First-principles data

At the PET-MAD-S 1.6 (machine-learned potential) level, InGa4AlAs6 (space group P3) shows a ΔH_f of -0.44 eV atom⁻¹.

At the r²SCAN level, Ti2Ir2SiGe (space group P-6m2) shows an average volume per atom of 14.6 Å³/atom.

At the HISS level, the neutral As vacancy (site 1 of 2) in Co2As2O7 (space group P1) (33-atom host supercell) (remark: not the ground state) shows a computed widest gap in the density of states around E_F of 2.584 eV, a computed energy of the lowest unoccupied state relative to the highest occupied state of 2.584 eV, a total spin magnetic moment of the cell of 19 μ_B and a largest on-site spin moment of 3.199 μ_B.

At the PBEsol+DMFT level, TaFeP (space group Pnma) shows a largest local d moment surviving at long times in the paramagnet of 0.071 μ_B, a largest equal-time local magnetic moment of any d shell of 1.660 μ_B and a QP mass enhancement of 1.208.

According to PET-OMat-S (machine-learned potential), Sr2AgCuBiAs (space group Cm) has a bulk modulus K of 43 GPa.

At the PET-OMat-S (machine-learned potential) level, Zr3VMo2Ge4 (space group Amm2) shows an average volume per atom of 17.2 Å³/atom.

According to N12, the (10-11) surface of Li2CeN2 (space group P-3m1) (10.7 Å film) has a γ_surf of 0.63 J/m².

According to r²SCAN+SOC, Pb substituting for Si (site 1 of 4) in Si2CGe (space group Pmc21) (1 in 16) (remark: doubtful: the cell, or its vacuum, may be too small for this result) has a mean density of states in a window of roughly ±0.4 eV centred on E_F of 0.103 states/eV per atom.

According to r²SCAN, the neutral O vacancy (next to 1 Cu and 1 La) in BaLaCuO4 (space group I4mm) (relative to the pure elements, supercell of 35 atoms) has a formation energy E_f of 2.05 eV.

According to PBEsol, W substituting for Nb in NbB3 (space group C2/c) (doped with 25% tungsten) has a mean density of states in a window of roughly ±0.4 eV centred on E_F of 0.253 states/eV per atom.

At the mBEEF level, a (101)-oriented Sc2HfP2 surface (space group P4/mbm) (12.7 Å thick) shows a work function of 3.76 eV.

At the r²SCAN level, neutral Ru on the Co site in MgRuCoSi (space group F-43m) (32-atom host supercell) shows an average outward relaxation of the first-neighbor shell around the defect of 0.014 Å and a max. displacement of host atoms of 0.030 Å.

At the SCAN+rVV10 level, AgIn3 (space group P-6m2) shows a mean density of states in a window of roughly ±0.2 eV centred on E_F of 0.419 states/eV per atom and an average band velocity magnitude at E_F of 10.78 10⁵ m/s.

At the r²SCAN+D3(BJ) level, Se substituting for N in AgCNS (space group Pnnm) (1 in 8) shows a total spin magnetic moment of the cell of 1 μ_B and a largest on-site spin moment of 0.373 μ_B.

At the r²SCAN level, Ga substituting for Ge (site 3 of 3) in K2Cu3Ge5O14 (space group P-1) (1 of 5 replaced) shows a computed widest gap in the density of states around E_F of 0.620 eV and a computed energy of the lowest unoccupied state relative to the highest occupied state of 0.175 eV.

At the HSE06 level, the (10-10) surface of Zr6CO2 (space group P-31m) (4.9 Å film) shows a work function of 3.13 eV.

According to AM05, Pb substituting for Nb (12-fold site) in Nb3B2 (space group P4/mbm) (doped with 16.7% lead) has a mean density of states in a window of roughly ±0.4 eV centred on E_F of 0.479 states/eV per atom.

According to mBEEF, a neutral Te vacancy in a sheet of AlGeTe3 (40-atom cell) has an ionization energy of 5.74 eV.

According to PBEsol, NpP (space group Pm-3m) has a mean density of states in a window of roughly ±0.4 eV centred on E_F of 2.232 states/eV per atom, a spin polarization near the Fermi level of 85.83 %, a polycrystalline shear modulus in the Voigt-Reuss-Hill approximation of 28.27 GPa, a polycrystalline Young's modulus (Hill) of 78.45 GPa, an elastic tensor component C11 of 176.2 GPa and an elastic tensor component C12 of 85.79 GPa.

At the r²SCAN level, Cd10S2Te3Se5 (space group Pm) shows a harmonic mean of the directional hole effective masses of 0.264 m₀ and a Cd5STe4–Cd5SSe4 mixing energy (Cm endmembers as reference) of 8.518 meV atom⁻¹.

According to HSE06, FeIrMnGa (space group F-43m) (remark: doubtful) has an average volume per atom of 14.1 Å³/atom.

At the GAM level, Y7AuO12 (space group P1) (middle pair) (remark: doubtful: it includes the strain energy of another functional's geometry) shows a defect–defect interaction energy (negative if attractive) of -1.161 eV.

According to PBEsol, S substituting for As in ordered Cs1.5Li1.5As (space group R-3m) (1 of 8 replaced) (remark: doubtful) has a substitution energy E_sub of -1.09 eV.

At the r²SCAN+D3(BJ)-ATM level, the neutral Te vacancy (site 3 of 3) in Ba2GaTe4 (space group P21/m) (28-atom host supercell) (remark: doubtful) shows a mean density of states in a window of roughly ±0.4 eV centred on E_F of 0.009 states/eV per atom.

According to PBEsol, the (11-20) surface of CoCuSn4 (space group R-3m) (6.6 Å film) has a γ_surf of 0.82 J/m².

At the HSE06 level, neutral Sc on the Ge site in YScGe2O7 (space group C2) (33-atom host supercell) shows an average outward relaxation of the first-neighbor shell around the defect of 0.192 Å and a max. displacement of host atoms of 0.772 Å.

According to r²SCAN, a (100)-oriented VMo4 surface (space group C2/m) (6.3 Å thick) has a mean density of states in a window of roughly ±0.2 eV centred on E_F of 0.819 states/eV per atom.

According to Stillinger-Weber (force field), Zn3STe2 (space group Imm2) has a polycrystalline shear modulus in the Voigt-Reuss-Hill approximation of 31.93 GPa, a polycrystalline Young's modulus (Hill) of 84.99 GPa, a Hill-averaged Poisson ratio of 0.331, a speed of sound (longitudinal, polycrystalline) of 4.900 km s⁻¹, a polycrystalline shear wave velocity of 2.464 km s⁻¹ and an elastic Debye temperature θ_D of 279.7 K.

At the PBEsol level, La2MnNiO6 (space group P21/c) shows an average volume per atom of 11.3 Å³/atom.

At the r²SCAN level, P substituting for Te in Ir2AuTe4 (space group Fd-3m) (1 of 32 replaced) shows a lattice parameter along the a axis of 11.21 Å, an average distance from the impurity site to the 4 nearest atoms of 2.389 Å and a change in cell volume per atom of -0.976 %.

At the mBEEF level, the (100) surface of LaNiAs2 (space group P4/nmm) (7.9 Å film) shows a computed E_gap of 0.00 eV.

According to rSCAN, a (010)-oriented Ga3PAs2 surface (space group Cc) (17.8 Å thick) (remark: doubtful: it includes the strain energy of another functional's geometry) has a γ_surf of 0.81 J/m².